Simulation summary

HSE06 run on Sr4P2ClBr (P2/m) finished: mean distance from P to its 6 nearest neighbours = 2.994 Å
r²SCAN+D3(BJ)-ATM run on indium gallium aluminum nitride InGa3Al2N6 (C222) finished: calculated widest gap near the Fermi level = 2.280 eV, calculated gap between filled and empty levels = 2.280 eV
HSE06 run on vanadium aluminum oxide VAlO3 (P21/m), (100)-oriented surface, 19.6 Å film (remark: not the ground state) finished: magnetic moment = 0.40 μB/atom
LDA run on SrAg2Zn intermetallic (R3m) finished: bulk modulus = 55 GPa
r²SCAN run on MnNi6Zn (P4/mmm), neutral Ni-on-Mn antisite, 32-atom cell, from the pure elements finished: formation energy = 0.94 eV
vdW-DF3-opt1 run on BaSiSe3 (C2/m), (001)-oriented surface, 21.3 Å film (remark: doubtful: it includes the strain energy of another functional's geometry) finished: surface energy = 0.26 J/m2
HSE06 run on Ge2Si2C (Cm), (010) surface, 5.4 Å film finished: density of states within about 0.2 eV of the Fermi level = 0.254 states/eV per atom
HSE06 run on Zr3Pd3NiAs4 (Pm), neutral Ni-on-Zr antisite (next to 5 As, 1 Ni and 4 Pd), 33-atom cell, from the pure elements (remark: doubtful: it includes the strain energy of another functional's geometry) finished: formation energy = 3.57 eV
HSE06 run on lithium gold hydride LiAuH2 (R-3m), (11-20)-oriented surface, 4.7 Å film finished: calculated smallest direct gap = 2.865 eV
vdW-DF2 run on lanthanum indium germanide La4InGe (P21/m), neutral La self-interstitial (La_i), 24-atom cell, from the pure elements (remark: doubtful: it includes the strain energy of another functional's geometry) finished: formation energy = 1.81 eV
BEEF-vdW run on half-Heusler ZrNiBi, Fe atom occupying a Ni lattice site (Fe_Ni), 1 in 8 finished: substitution energy = -0.18 eV
PBEsol run on TaGaOCl4 (C2), free-standing 2D crystal, 3 layers finished: electron affinity = 5.23 eV
HSE06 run on Sr2Ca2MgIn3 (R3m) finished: calculated band gap = 0.00 eV
MACE-MPA-0 (machine-learned potential) run on ordered LaNiGe0.5Si0.5 (P-6m2) finished: lowest optical phonon at the zone centre (negative if imaginary) = 70.63 cm⁻¹
PBEsol run on Ba3Ti2MnO9 (P-3m1), neutral Ti-on-Ba antisite (site 1 of 2), 45-atom cell (remark: doubtful: the moment doesn't fit the electron count, so bands are partly filled on this k-mesh) finished: net spin moment of the cell = 9.683 μB, largest spin moment on one atom = 2.344 μB
HSE06+D3(BJ) run on Hf5S3Se5Te2 (P3m1), I substituting for Se (site 2 of 5), 1 in 15 finished: substitution energy = 0.51 eV